First-principles data

cubic MnIrCoGe (manganese iridium cobalt germanide) (F-43m) was studied in PBEsol+SOC, where its net spin moment equals 1.24 μB/atom. Within TASK, MgCdZnS3 (P1) is found to have an orientationally averaged effective hole mass (harmonic average) of 0.583 m₀. Within PBEsol, tetragonal intermetallic Nb3WMo4 (P4/mmm) is found to have an average volume per atom of 16.1 Å3/atom. trigonal MgCdZn4S6 (magnesium cadmium zinc sulfide) (P3m1) was studied in r2SCAN, where its computed bandgap equals 2.25 eV. In experiments on In0.5Al0.5N (alloy, wurtzite, P63mc), the optical gap is 2.56 eV (film, sputtered on sapphire, degenerate n-type 10^20-10^21 cm-3, Burstein-Moss shifted). trigonal ordered In0.5Al0.5N (P3m1) (uniaxial strain ε = -1.6% along [1-100]) was studied in DD-r2SCANH, where its computed bandgap equals 2.34 eV. orthorhombic HfRhCuSi2 (hafnium rhodium copper silicide) (F222) was studied in AM05, where its average volume per atom equals 14.3 Å3/atom. Within PBEsol, cubic intermetallic Nb3Cu (Pm-3n) is found to have a density of states within about 0.2 eV of the Fermi energy of 1.369 states/eV per atom, a shear modulus (VRH average) of 71.82 GPa, a Hill Young's modulus EH of 190.6 GPa, a C11 of 332.3 GPa, a C12 of 109.1 GPa and a C44 of 53.06 GPa. trigonal SrFe2Sb2 (strontium iron antimonide) (P-3m1) was studied in r2SCAN (remark: doubtful), where its lowest optical phonon frequency at Γ (imaginary shown as negative) equals 54.32 cm-1. Within AM05, CdSbO2I (P21/m) is found to have an orientationally averaged effective hole mass (harmonic average) of 0.916 m₀, a shear modulus (VRH average) of 14.70 GPa, a Hill Young's modulus EH of 40.84 GPa, a νH of 0.389 and an isotropic aggregate VP of 3.577 km s⁻¹. Within PET-OMAD-S+D3(BJ) (machine-learned potential), As2Sb2S3Se3 (R3m) is found to have a compression modulus of 47 GPa. Within PBEsol, cubic intermetallic MgHfRuCu (F-43m) is found to have a lowest optical phonon frequency at Γ (imaginary shown as negative) of 146.3 cm-1, an electron-phonon coupling constant λ of 0.413 and a mean free path le of conduction electrons at 300 K of 5.750 nm. rhombohedral ordered Hg0.8Zn0.2Se0.4Te0.6 (R3m) was studied in HSE06, where its average volume per atom equals 31.7 Å3/atom. Within r2SCAN, hexagonal BaNiZnH6 (barium nickel zinc hydride) (P-6m2) is found to have an E_form of -0.26 eV atom⁻¹. Within PET-OMAD-S+D3(BJ) (machine-learned potential), GeGaAsTe (P3m1) (remark: doubtful: it relaxed to a cell whose proportions differ from the given one's by over 8%) is found to have a compression modulus of 41 GPa. Within PBEsol, trigonal TiMo3N4 (titanium molybdenum nitride) (P-3m1) is found to have a C44 of 231.6 GPa, a νH of 0.241, an isotropic aggregate VP of 8.852 km s⁻¹, a transverse sound velocity vt of the polycrystalline aggregate of 5.174 km s⁻¹ and a Debye temperature derived from elastic moduli of 800.7 K. Within HSE12, cubic Ba2NiSbO6 (Fm-3m) is found to have an average volume per atom of 12.7 Å3/atom. monoclinic intermetallic Ru2PtCuAl2 (C2) was studied in AM05, where its density of states within about 0.2 eV of the Fermi energy equals 0.637 states/eV per atom. Within vdW-DF3-opt1, hexagonal intermetallic NbCuAl (P63/mmc) is found to have an E_form of -0.18 eV atom⁻¹. Within r2SCAN, ZnPbP2 (I-42d) (+3% biaxial strain in the (001) plane, other dimensions held) is found to have an average nearest-neighbor distance ⟨dNN⟩ of 2.490 Å, a shortest Pb–X distance (X in the first shell) of 2.665 Å and a maximum first-shell Pb–neighbour separation r_max of 2.665 Å. Within HSE06, orthorhombic YScInN3 (yttrium scandium indium nitride) (Imm2) is found to have an E_form of -1.22 eV atom⁻¹. Within HSE06, tetragonal ordered KNaSe0.5Te0.5 (P4mm) is found to have a computed lowest direct bandgap of 2.745 eV. trigonal MgCd2S3 (magnesium cadmium sulfide) (P3m1) ((0001) plane strained biaxially by +3.6%) was studied in LDA, where its orientationally averaged effective hole mass (harmonic average) equals 0.396 m₀. cubic Lu2Pb2O7 (lutetium lead oxide) (Fd-3m) was studied in HSE06, where its computed lowest direct bandgap equals 2.220 eV. Within r2SCAN-L, ScInGaAl3P6 (P3) is found to have an orientationally averaged effective hole mass (harmonic average) of 0.841 m₀ and an In2GaAl3P6–Sc2GaAl3P6 mixing energy (P31m endmembers as reference) of 2.079 meV per atom. rhombohedral intermetallic Nb2Mn3Sn (R-3m) was studied in MACE-MPA-0 (machine-learned potential), where its shear modulus (VRH average) equals 71.51 GPa, its Hill Young's modulus EH equals 183.8 GPa, its C11 equals 245.2 GPa, its C12 equals 127.0 GPa, its C13 equals 75.20 GPa and its C33 equals 244.8 GPa. Within LAK, orthorhombic intermetallic NiAl2 (Cmmm) is found to have a density of states within about 0.2 eV of the Fermi energy of 0.363 states/eV per atom. Within r2SCAN+D4+SOC, orthorhombic ordered Ga0.5Al0.5N (Pmn21) (remark: doubtful: it includes the strain energy of another functional's geometry) is found to have an E_form of -1.20 eV atom⁻¹. Within r2SCAN, Ga2AlAsSb2 (I-4m2) (-3% uniaxial strain along [110], other dimensions held) is found to have a lowest optical phonon frequency at Γ (imaginary shown as negative) of 63.28 cm-1. Within MEAM (force field), rhombohedral intermetallic Pt2Cu3 (R-3m) is found to have an average volume per atom of 13.5 Å3/atom. orthorhombic BeZn4Se3Te2 (Imm2) was studied in r2SCAN (remark: without LO-TO splitting), where its highest optical phonon frequency at Γ equals 481 cm-1. trigonal intermetallic SrLa (P-3m1) (constrained to the CaLa lattice) was studied in HSE06 (remark: doubtful), where its ⟨vF⟩ equals 2.843 10⁵ m/s. In the lab, Cu2ZnSiS4 (wurtz-stannite, Pmn21) shows a smallest direct gap of 3.32 eV (300 K). Within HSE06, monoclinic Cu2ZnSiS4 (Pc) is found to have a computed lowest direct bandgap of 3.091 eV.